Calculated properties

Calculations on NaCdAs (110) [F-43m] (9.2 Å thick) with PET-OMAD-S (machine-learned potential) yield a surface energy γ of 0.4 J m-2.
Calculations on AgSn4Sb5 (100) [I4/mmm] (8.5 Å thick) with PET-OMat-S (machine-learned potential) yield a surface energy γ of 0.3 J m-2.